Simulation summary

RbNaCaH4 (I4mm) was studied in OFR2, where its formation energy equals -0.31 eV/atom.

Within PET-OMAD-S (machine-learned potential), monoclinic YSc2In2N5 (C2/m, no. 12) is found to have a formation energy of -1.12 eV/atom.